{"formula": "C interstitial near the Al2O3/4H-SiC(0001) interface", "case": "3.1 Å past interface 1 into amorphous Al2O3 on the 4H-SiC(0001) Si face, bonds to 1 Al and 2 O when charged +2, to 4 Al when charged -4", "xc": "HSE", "remark": "one site in one model; the defect moves or rebonds away from this site; its depth differs with its charge; this method missed its lab check", "isotropic part of the C-13 hyperfine tensor on the atom with the most spin, charge state -3 [MHz]": 50.4}
{"formula": "C substituting for O, with H added, near the a-Al2O3/a-InGaZn4O7 interface", "case": "z = 0.3 Å into amorphous Al2O3, with z = 0 at interface 1", "xc": "HSE", "remark": "one site in one model; this method missed its lab check", "isotropic part of the C-13 hyperfine tensor on the atom with the most spin, charge state +2 [MHz]": 60.9}